Q: What does LDA give for a two-dimensional crystal of WNbS₄ in Cm, monoclinic (number of layers: 1) (remark: doubtful: it includes the strain energy of another functional's geometry)?
A: The heat of formation is -1.0 eV per atom.

Q: What does PBEsol give for Ta2NbN3 in P-62c?
A: The heat of formation is -1.3 eV per atom.

Task: estimate the PBEsol result for TaN in P-62m.
Answer: heat of formation -1.4 eV per atom
When TaN (phase not stated) is measured, the formation enthalpy is -243.3 kJ/mol (298 K).

Q: What does PBEsol give for pyrite-type OsS₂ in Pa3̄, cubic?
A: The heat of formation is -0.5 eV per atom.
Experimentally, it has a formation enthalpy of -34.9 kcal/mol (298 K).

Q: What does PBEsol give for Zr2InN3 in Immm (remark: doubtful: it includes the strain energy of another functional's geometry)?
A: The heat of formation is -1.1 eV per atom.

Q: What does MACE-MPA-0 (machine-learned potential) give for Hg₄CdS₅ in I4̄m2, tetragonal?
A: The heat of formation is -0.2 eV per atom.

Task: estimate the WC result for a two-dimensional crystal of BiSbTe₃ (remark: doubtful: it includes the strain energy of another functional's geometry).
Answer: heat of formation -0.1 eV per atom

Task: estimate the PBE result for NiCoSi₂ in Pmc2₁, orthorhombic.
Answer: heat of formation -0.5 eV per atom

Q: What does PET-OMAD-S (machine-learned potential) give for Hf₃Ge₂ in P4/mbm, tetragonal?
A: The heat of formation is -0.8 eV per atom.

Q: What does PBE give for Mg2Ti3O8 in C2/m?
A: The heat of formation is -2.9 eV per atom.

Q: What does r2SCAN+D3(BJ) give for Na₄Sb₄Se₇S in R3m, rhombohedral (remark: doubtful: it includes the strain energy of another functional's geometry)?
A: The heat of formation is -0.7 eV per atom.

Q: What does PBEsol give for TiZrSrBaO₆ in Pmmm, orthorhombic?
A: The heat of formation is -3.3 eV per atom.